First-principles data

Q: What does ωB97M-V//ωB97X-D3(BJ) give for the gas-phase dissociative ionization e⁻ + HfCl4(NMe3) → HfCl4⁺ + NMe3 + 2 e⁻ (remark: not checked against measurements)?
A: The thermochemical threshold E_th(0 K) is 12.52 eV.

Task: estimate the B2GP-PLYP-D3(BJ)//ωB97X-D3(BJ) result for the gas-phase dissociative electron attachment e⁻ + PdCl2(PMe3) → PdCl(PMe3)⁻ + Cl (remark: not checked against measurements).
Answer: thermochemical threshold E_th(0 K) 0.87 eV

Task: estimate the CCSD(T)//ωB97X-D3(BJ) result for the gas-phase dissociative electron attachment e⁻ + GeCl(OMe) → Ge(OMe)⁻ + Cl (remark: not checked against measurements).
Answer: thermochemical threshold E_th(0 K) 3.58 eV

Q: What does ωB97M-V//ωB97X-D3(BJ) give for the gas-phase dissociative electron attachment e⁻ + Ti(MeCp)F3 → TiF3 + MeCp⁻ (remark: not checked against measurements)?
A: The thermochemical threshold E_th(0 K) is 1.40 eV.

Q: What does r²SCAN-D4//ωB97X-D3(BJ) give for the electron-induced cleavage of a free InF(NH2)2 molecule into neutral InF(NH2), the NH2⁺ fragment ion and 2 outgoing electrons (remark: not checked against measurements)?
A: The thermochemical threshold E_th(0 K) is 13.77 eV.

Q: What does B2GP-PLYP-D3(BJ)//ωB97X-D3(BJ) give for the gas-phase ion-pair formation e⁻ + F2 → F⁺ + F⁻ + e⁻ (parent molecule: fluorine) (remark: not checked against measurements)?
A: The thermochemical threshold E_th(0 K) is 15.34 eV.

Q: What does ωB97M-V//ωB97X-D3(BJ) give for the loss of F⁻ from AsHF on gas-phase electron attachment to leave neutral AsH (remark: not checked against measurements)?
A: The thermochemical threshold E_th(0 K) is 0.90 eV.

Q: What does PBE0-D3(BJ)//ωB97X-D3(BJ) give for the gas-phase electron-impact dissociative ionization Ga(OAc)3 + e⁻ → OAc⁺ (rearranged) + Ga(OAc)2 + 2e⁻ (remark: not checked against measurements)?
A: The thermochemical threshold E_th(0 K) is 12.23 eV.